Calculations on Te substituting for P (site 1 of 2) in In2NP in P3m1 (1 in 8) with DFT-LDA (remark: doubtful: it includes the strain energy of another functional's geometry) yield a ΔE_sub of 0.5 eV.
Calculations on Pb substituting for As in beta-As2Te3 in R-3m (1 in 14) with PBEsol+D3(BJ) (remark: doubtful: it includes the strain energy of another functional's geometry) yield a ΔE_sub of 0.2 eV.
Calculations on Hf substituting for Ca in Ca6YSe8 in I4/mmm (1 in 12) with GGA-PBEsol yield a ΔE_sub of -0.8 eV.
With r²SCAN, we obtain for Te substituting for Mg in rock-salt MgSe in Fm-3m (1 in 27) a ΔE_sub of 5.3 eV.